Calculated properties

r2SCAN meta-GGA predicts that an O atom (bonded to 1 In, 1 Ga and 1 Zn; 2.77 Å from the defect) at interstitial H (charge -1; as a hydroxyl; nearest metals Zn at 2.4 Å, In at 2.6 Å, In at 3.0 Å, Ga at 3.2 Å and Ga at 3.2 Å) in amorphous InGaZnO4 of low density (5.24 g/cm³) (remark: such values missed their lab check; a learned potential made the glass; metals trap two of the electrons, and in HSE06 such forms are almost never as stable as charge +1; includes a lasting rearrangement of the glass) has a quadrupole coupling C_Q of ¹⁷O of 5.10 MHz and a field-gradient asymmetry η of 0.20.